With TASK on r2SCAN geometries, we obtain for Pb-doped 4H-SiC (P6₃mc, 1.3×10²¹ cm⁻³, 2.78% of C sites substituted) (periodic neutral impurity centers of 3m symmetry, hexagonal site with a first shell of 4 Si, pristine r2SCAN lattice vectors, non-SOC calculation) (remark: not checked against measurements; another form is close in energy, and other methods may prefer it) a theoretical mean Pb p-like gap-state energy above the VB edge of 1.16 eV, a theoretical low-energy edge of the Pb p gap level, E − E_V of 0.58 eV, a theoretical upper edge of the Pb p gap level relative to the VBM of 1.89 eV, a Pb p gap-state occupancy of 100 % and a fraction of the Pb p level in the band gap residing on Pb of 33 %.